Relaxed structures from a DFT study of AlH(CH3) adsorbed on Al/Ir-terminated IrAl(110) precovered with 7.8 Cl per nm²

They can include metastable forms and reference structures, such as a clean host or a free molecule. Learned potentials proposed many of the starting structures, and made any amorphous part.

A slab (Al33CCl8H4Ir32), relaxed in rev-vdW-DF2 with the first 32 atoms held:
78
Lattice="10.4141 0 0 -3.4714 9.8185 0 0 0 25" pbc="T T F"
Ir 0.868 1.227 6
Al 3.471 1.227 6
Ir 6.075 1.227 6
Al 8.678 1.227 6
Al 0 3.682 6
Ir 2.603 3.682 6
Al 5.207 3.682 6
Ir 7.81 3.682 6
Ir -0.868 6.136 6
Al 1.736 6.136 6
Ir 4.339 6.136 6
Al 6.943 6.136 6
Al -1.736 8.591 6
Ir 0.868 8.591 6
Al 3.471 8.591 6
Ir 6.075 8.591 6
Al 0 0 8.126
Ir 2.603 0 8.126
Al 5.207 0 8.126
Ir 7.81 0 8.126
Ir -0.868 2.455 8.126
Al 1.736 2.455 8.126
Ir 4.339 2.455 8.126
Al 6.943 2.455 8.126
Al -1.736 4.909 8.126
Ir 0.868 4.909 8.126
Al 3.471 4.909 8.126
Ir 6.075 4.909 8.126
Ir -2.603 7.364 8.126
Al 0 7.364 8.126
Ir 2.603 7.364 8.126
Al 5.207 7.364 8.126
Ir 0.847 1.249 10.23
Ir 6.087 1.222 10.222
Al 8.675 1.217 10.247
Al 3.467 1.251 10.214
Ir 2.573 3.712 10.241
Al 5.199 3.699 10.241
Ir 7.812 3.678 10.234
Ir -0.84 6.112 10.244
Al 6.943 6.145 10.236
Ir 4.317 6.154 10.215
Al -1.733 8.597 10.224
Ir 0.866 8.585 10.206
Ir 6.083 8.58 10.216
Al 0 3.674 10.277
Al 1.738 6.137 10.286
Al 3.468 8.577 10.259
Ir 7.699 0.049 12.245
Ir 4.246 2.528 12.206
Ir 5.95 5.035 12.227
Ir 7.751 7.462 12.219
Ir -0.775 9.813 12.191
Ir 9.507 2.425 12.304
Ir 2.587 7.354 12.335
Ir 0.869 4.899 12.438
Al 8.62 4.906 12.427
Al 5.183 0.027 12.52
Al 10.395 0.02 12.483
Al 6.9 2.487 12.527
Al -0.038 7.403 12.504
Al 1.702 2.475 12.604
Al 5.184 7.412 12.601
Al 3.468 4.888 12.749
H -0.076 5.059 13.761
Cl 7.122 4.448 14.304
Cl 1.887 0.887 14.38
Cl 5.271 1.622 14.365
Cl -1.476 7.245 14.418
Cl 5.186 8.951 14.417
Cl 9.451 2.356 14.696
Cl 2.09 7.602 14.815
Al 1.509 5.372 14.912
Cl 3.632 4.665 15.172
H -0.539 5.232 16.471
C 0.535 5.016 16.558
H 0.643 3.957 16.838
H 0.952 5.634 17.369

A slab (Al33CCl8H4Ir32), relaxed in rev-vdW-DF2 with the first 32 atoms held:
78
Lattice="10.4141 0 0 -3.4714 9.8185 0 0 0 25" pbc="T T F"
Ir 0.868 1.227 6
Al 3.471 1.227 6
Ir 6.075 1.227 6
Al 8.678 1.227 6
Al 0 3.682 6
Ir 2.603 3.682 6
Al 5.207 3.682 6
Ir 7.81 3.682 6
Ir -0.868 6.136 6
Al 1.736 6.136 6
Ir 4.339 6.136 6
Al 6.943 6.136 6
Al -1.736 8.591 6
Ir 0.868 8.591 6
Al 3.471 8.591 6
Ir 6.075 8.591 6
Al 0 0 8.126
Ir 2.603 0 8.126
Al 5.207 0 8.126
Ir 7.81 0 8.126
Ir -0.868 2.455 8.126
Al 1.736 2.455 8.126
Ir 4.339 2.455 8.126
Al 6.943 2.455 8.126
Al -1.736 4.909 8.126
Ir 0.868 4.909 8.126
Al 3.471 4.909 8.126
Ir 6.075 4.909 8.126
Ir -2.603 7.364 8.126
Al 0 7.364 8.126
Ir 2.603 7.364 8.126
Al 5.207 7.364 8.126
Ir 0.855 1.241 10.238
Al 3.475 1.218 10.22
Ir 6.102 1.21 10.234
Ir 2.606 3.672 10.224
Al 5.191 3.695 10.244
Ir 7.798 3.696 10.24
Ir -0.868 6.125 10.216
Ir 4.321 6.15 10.2
Al -1.74 8.569 10.22
Ir 0.881 8.582 10.205
Ir 6.052 8.618 10.23
Al 8.683 1.245 10.26
Al -0.001 3.683 10.262
Al 1.735 6.138 10.259
Al 6.915 6.154 10.252
Al 3.48 8.584 10.269
Ir 4.237 2.477 12.216
Ir 7.723 7.419 12.234
Ir -0.769 9.693 12.177
Ir 9.526 2.472 12.311
Ir 0.751 5.012 12.256
Ir 5.898 5.037 12.256
Ir 2.711 7.308 12.285
Al 0.018 0.015 12.449
Ir 7.824 0.02 12.383
Al 6.898 2.543 12.399
Al 1.708 2.445 12.519
Al 8.633 4.941 12.498
Al 1.707 9.804 12.52
Al 3.396 4.87 12.601
Al 0.028 7.381 12.842
Al 5.24 7.451 12.904
H 6.923 0.515 13.662
Cl 1.638 0.537 14.311
Cl 6.958 4.163 14.306
Cl 4.854 1.551 14.422
Cl 1.858 4.33 14.43
Cl -1.623 6.934 14.471
Cl 1.735 7.806 14.526
Cl 9.456 2.172 14.823
Al 8.305 0.151 14.924
Cl 5.559 7.801 15.271
C 7.292 0.439 16.567
H 6.847 1.442 16.611
H 3.026 9.509 16.694
H 7.985 0.336 17.419

A slab (Al33CCl8H4Ir32), relaxed in rev-vdW-DF2 with the first 32 atoms held:
78
Lattice="10.4141 0 0 -3.4714 9.8185 0 0 0 25" pbc="T T F"
Ir 0.868 1.227 6
Al 3.471 1.227 6
Ir 6.075 1.227 6
Al 8.678 1.227 6
Al 0 3.682 6
Ir 2.603 3.682 6
Al 5.207 3.682 6
Ir 7.81 3.682 6
Ir -0.868 6.136 6
Al 1.736 6.136 6
Ir 4.339 6.136 6
Al 6.943 6.136 6
Al -1.736 8.591 6
Ir 0.868 8.591 6
Al 3.471 8.591 6
Ir 6.075 8.591 6
Al 0 0 8.126
Ir 2.603 0 8.126
Al 5.207 0 8.126
Ir 7.81 0 8.126
Ir -0.868 2.455 8.126
Al 1.736 2.455 8.126
Ir 4.339 2.455 8.126
Al 6.943 2.455 8.126
Al -1.736 4.909 8.126
Ir 0.868 4.909 8.126
Al 3.471 4.909 8.126
Ir 6.075 4.909 8.126
Ir -2.603 7.364 8.126
Al 0 7.364 8.126
Ir 2.603 7.364 8.126
Al 5.207 7.364 8.126
Ir 0.864 1.236 10.226
Al 3.48 1.239 10.215
Ir 6.101 1.205 10.224
Al 8.688 1.215 10.232
Al 0.004 3.67 10.239
Ir 2.596 3.703 10.241
Ir 7.792 3.683 10.213
Ir -0.832 6.116 10.232
Al 6.937 6.146 10.232
Ir 4.317 6.154 10.25
Al -1.728 8.605 10.221
Ir 0.883 8.577 10.217
Ir 6.087 8.576 10.215
Al 5.209 3.688 10.255
Al 1.748 6.136 10.286
Al 3.477 8.571 10.276
Ir 7.771 0.053 12.245
Ir -0.779 2.364 12.223
Ir 4.288 2.47 12.224
Ir 6.172 4.896 12.249
Ir -2.639 7.469 12.196
Ir -0.747 9.787 12.196
Ir 0.888 4.854 12.389
Al 8.68 4.877 12.38
Ir 2.64 7.307 12.37
Al 0.008 7.368 12.48
Al 1.774 9.8 12.539
Al 1.746 2.435 12.579
Al 6.954 2.476 12.604
Al 3.498 4.83 12.614
Al 5.225 7.383 12.613
Al -3.457 9.813 12.729
H -0.054 5.061 13.708
Cl 1.783 0.803 14.416
Cl 5.214 1.486 14.414
Cl 8.493 3.034 14.396
Cl 5.76 6.022 14.447
Cl -1.432 7.148 14.383
Cl 5.336 9.456 14.501
Al 1.474 5.26 14.907
Cl 2.27 7.418 14.862
Cl 3.352 4.158 15.184
C 0.364 4.945 16.478
H -0.607 5.456 16.468
H 0.179 3.863 16.583
H 0.921 5.274 17.371

A slab (Al33CCl8H4Ir32), relaxed in rev-vdW-DF2 with the first 32 atoms held:
78
Lattice="10.4141 0 0 -3.4714 9.8185 0 0 0 25" pbc="T T F"
Ir 0.868 1.227 6
Al 3.471 1.227 6
Ir 6.075 1.227 6
Al 8.678 1.227 6
Al 0 3.682 6
Ir 2.603 3.682 6
Al 5.207 3.682 6
Ir 7.81 3.682 6
Ir -0.868 6.136 6
Al 1.736 6.136 6
Ir 4.339 6.136 6
Al 6.943 6.136 6
Al -1.736 8.591 6
Ir 0.868 8.591 6
Al 3.471 8.591 6
Ir 6.075 8.591 6
Al 0 0 8.126
Ir 2.603 0 8.126
Al 5.207 0 8.126
Ir 7.81 0 8.126
Ir -0.868 2.455 8.126
Al 1.736 2.455 8.126
Ir 4.339 2.455 8.126
Al 6.943 2.455 8.126
Al -1.736 4.909 8.126
Ir 0.868 4.909 8.126
Al 3.471 4.909 8.126
Ir 6.075 4.909 8.126
Ir -2.603 7.364 8.126
Al 0 7.364 8.126
Ir 2.603 7.364 8.126
Al 5.207 7.364 8.126
Ir 0.857 1.238 10.209
Ir 6.059 1.246 10.231
Al 8.666 1.226 10.239
Ir 2.637 3.655 10.242
Ir 7.793 3.689 10.247
Ir -0.863 6.12 10.209
Al 1.747 6.101 10.237
Ir 4.366 6.117 10.216
Al -1.731 8.604 10.192
Ir 0.878 8.59 10.216
Al 3.478 8.575 10.212
Ir 6.079 8.586 10.229
Al 3.472 1.245 10.285
Al 0.003 3.667 10.251
Al 5.202 3.691 10.318
Al 6.949 6.141 10.258
Ir -0.803 2.351 12.248
Ir 0.985 4.779 12.234
Ir 2.708 7.265 12.189
Ir -2.46 7.384 12.202
Ir -0.833 9.752 12.215
Ir 4.236 9.806 12.206
Ir 6.143 4.962 12.348
Al 0.091 7.29 12.449
Al 6.93 9.816 12.44
Al 6.961 2.437 12.537
Ir 4.336 2.48 12.469
Al -1.69 4.931 12.519
Al 5.269 7.342 12.537
Al 1.721 9.797 12.484
Al 1.742 2.378 12.756
Al 3.503 4.917 12.785
H 5.131 1.891 13.773
Cl -0.256 5.348 14.35
Cl 1.563 8.167 14.322
Cl -2.276 8.85 14.295
Cl 8.371 2.509 14.419
Cl 4.922 8.725 14.393
Cl 6.529 5.208 14.7
Al 3.793 2.903 14.974
Cl 1.642 2.2 15.166
Cl 3.301 5.098 15.183
H 4.899 1.085 16.388
C 4.864 2.186 16.432
H 5.896 2.564 16.395
H 4.429 2.469 17.403

A slab (Al32Cl8Ir32), relaxed in rev-vdW-DF2 with the first 32 atoms held:
72
Lattice="10.4141 0 0 -3.4714 9.8185 0 0 0 25" pbc="T T F"
Ir 0.868 1.227 6
Al 3.471 1.227 6
Ir 6.075 1.227 6
Al 8.678 1.227 6
Al 0 3.682 6
Ir 2.603 3.682 6
Al 5.207 3.682 6
Ir 7.81 3.682 6
Ir -0.868 6.136 6
Al 1.736 6.136 6
Ir 4.339 6.136 6
Al 6.943 6.136 6
Al -1.736 8.591 6
Ir 0.868 8.591 6
Al 3.471 8.591 6
Ir 6.075 8.591 6
Al 0 0 8.126
Ir 2.603 0 8.126
Al 5.207 0 8.126
Ir 7.81 0 8.126
Ir -0.868 2.455 8.126
Al 1.736 2.455 8.126
Ir 4.339 2.455 8.126
Al 6.943 2.455 8.126
Al -1.736 4.909 8.126
Ir 0.868 4.909 8.126
Al 3.471 4.909 8.126
Ir 6.075 4.909 8.126
Ir -2.603 7.364 8.126
Al 0 7.364 8.126
Ir 2.603 7.364 8.126
Al 5.207 7.364 8.126
Ir 0.864 1.237 10.233
Al 3.475 1.232 10.219
Ir 6.072 1.224 10.214
Al 8.678 1.227 10.205
Ir 2.592 3.681 10.227
Al 5.196 3.702 10.242
Ir 7.794 3.704 10.226
Ir -0.87 6.132 10.231
Ir 4.324 6.146 10.197
Ir 0.864 8.59 10.221
Ir 6.092 8.592 10.203
Al -0.005 3.691 10.271
Al 1.73 6.138 10.258
Al 6.924 6.157 10.261
Al -1.726 8.579 10.25
Al 3.487 8.592 10.255
Ir 7.762 0.095 12.222
Ir 4.22 2.537 12.202
Ir 9.431 2.452 12.225
Ir 5.923 5.035 12.246
Ir 2.704 7.324 12.242
Ir -0.759 9.79 12.2
Ir 0.749 5.028 12.281
Ir 7.697 7.459 12.26
Al 0.013 0.007 12.457
Al 1.652 2.496 12.535
Al 6.842 2.532 12.462
Al 8.64 4.931 12.526
Al 3.409 4.911 12.645
Al 1.747 9.806 12.636
Al -0.02 7.416 12.804
Al 5.185 7.426 13.019
Cl 9.106 0.908 14.294
Cl 7.157 4.321 14.324
Cl 1.917 0.984 14.357
Cl 5.251 1.684 14.354
Cl 1.734 8.017 14.446
Cl 1.907 4.554 14.472
Cl -1.62 7.159 14.493
Cl 5.174 7.43 15.186
